DFT results

## tetragonal YCu2Ge2 [#139]
DFT-r2SCAN results
partial DOS of Y 4d states at E_F per eV and Y atom: 0.38
partial DOS of Cu 3d states at E_F per eV and Cu atom: 0.080
partial DOS of Ge 4s states at E_F per eV and Ge atom: 0.017
partial DOS of Ge 4p states at E_F per eV and Ge atom: 0.22

## hexagonal Ta5Ga3B [#193]
DFT-r2SCAN results
nearest-neighbour Ta–B distance: 2.30 Å
d_NN(Ta–Ta): 2.65 Å
nearest-neighbour Ta–Ga distance: 2.71 Å

## tetragonal Y2Sc2Ge2C [#139]
DFT-r2SCAN results
G-modulus: 70.6 GPa
Young's modulus (Y): 169 GPa
Poisson ratio: 0.19
ρ_calc: 4.86 g/cm^3
bulk modulus under hydrostatic loading: 91.5 GPa
Ranganathan–Ostoja-Starzewski anisotropy index: 0.22

## rhombohedral CsLi6BiO6 [#166]
DFT-r2SCAN results
effective mass of electrons: 0.51 m0